Calculated properties

[r²SCAN] AuF₂ (gold difluoride) (space group Immm): DOS within ~0.4 eV of E_F = 0.303 states/eV per atom
[r²SCAN] NbCuNi (space group Pma2), 2 + 2 superlattice: DOS within ~0.4 eV of E_F = 1.267 states/eV per atom
[r²SCAN] Zr2TaSb (space group P4/mmm): DOS within ~0.4 eV of E_F = 0.603 states/eV per atom
[rev-vdW-DF2] Zr₂WAu (space group P4/mmm): DOS within ~0.4 eV of E_F = 0.804 states/eV per atom
[vdW-DF-C09] LaPdGa₂Si (space group Imm2): DOS within ~0.4 eV of E_F = 0.284 states/eV per atom
[r2SCAN+D3(BJ)-ATM] Ti2MgZnGa2 (space group P-6m2), 1 + 1 superlattice: DOS within ~0.4 eV of E_F = 0.485 states/eV per atom
[r²SCAN] Cr₄In (space group I4/m) (remark: not the ground state; doubtful): DOS within ~0.4 eV of E_F = 0.742 states/eV per atom
[LDA] MgRuZn (space group Amm2): DOS within ~0.4 eV of E_F = 0.742 states/eV per atom
[HSE06] Ni2Al3 (space group I4/mmm): DOS within ~0.4 eV of E_F = 0.196 states/eV per atom
[LDA] Rh₃Pt (space group I4/mmm): DOS within ~0.4 eV of E_F = 1.533 states/eV per atom
[HSEsol] Zr2Ti2Ag (space group Cmme), 2 + 2 superlattice (remark: doubtful: the cells may differ in a second way, such as a distortion that only some of them made, so their differences needn't come from the stated change): DOS within ~0.4 eV of E_F = 0.730 states/eV per atom
[LDA] Pd4AgAuSn2 (space group P4/nmm), 2 + 2 superlattice: DOS within ~0.4 eV of E_F = 0.419 states/eV per atom
[LAK] Cu₅Au₅Sn₂ (space group P2), 1:1 superlattice: DOS within ~0.4 eV of E_F = 0.274 states/eV per atom
[LDA] Ni2Cu (space group P-3m1): DOS within ~0.4 eV of E_F = 1.373 states/eV per atom, degree of spin polarisation around E_F = -37.04 %, largest atomic spin magnetic moment = 0.421 Bohr magnetons
[LDA] Sr₄Hg₃Ga (space group Pmm2): DOS within ~0.4 eV of E_F = 0.850 states/eV per atom
[TPSS] CaRu₂Ni₃ (space group P6/mmm): DOS within ~0.4 eV of E_F = 1.378 states/eV per atom, degree of spin polarisation around E_F = -24.36 %, largest atomic spin magnetic moment = 0.633 Bohr magnetons
[optB86b-vdW] SnTe₂ (tin ditelluride) (space group P6₃mc): DOS within ~0.4 eV of E_F = 0.557 states/eV per atom
[r²SCAN] ordered GaSb₀.₅As₀.₅ (space group P3m1), 1:1 superlattice: DOS within ~0.4 eV of E_F = 0.035 states/eV per atom
[LAK] ZrTa₃AlSn (space group Aem2), 1:1 superlattice: DOS within ~0.4 eV of E_F = 0.569 states/eV per atom
[r²SCAN] Sc₄Ag₂MgCu (space group Amm2), 1:1 superlattice: DOS within ~0.4 eV of E_F = 0.789 states/eV per atom
[vdW-DF-cx] Sc₆In₂CN (space group P4/mmm), 2:2 superlattice: DOS within ~0.4 eV of E_F = 0.375 states/eV per atom
[PBEsol] Nb₆TlIn (space group Pm-3), 1:1 superlattice: DOS within ~0.4 eV of E_F = 1.317 states/eV per atom
[PBEsol] HfTiZr₂Ta₄Ge₄ (space group P4mm), 1:1 superlattice: DOS within ~0.4 eV of E_F = 0.529 states/eV per atom
[PBEsol] In₂Au₄BiSb (space group Amm2), 2:2 superlattice: DOS within ~0.4 eV of E_F = 0.379 states/eV per atom